Computed values

Ru(0001)-(2×2) with 0.25 ML of O in hcp sites, surface Ru atom (bonded to 9 Ru, and to C of the adsorbate; 1.2 Å below the adsorbate-free surface's top heavy atom) beside the adsorbed product of the step Pt(MeCp)Me3 → Pt(MeCp)Me2* + Me*, surface concentration Γ = 0.99 nm⁻² by r2SCAN on r2SCAN+rVV10 geometries (remark: the product may have lower forms) → Bader charge of Ru (ground state) 0.14 e, Bader charge of Ru (with the core hole, counting its charge) -0.20 e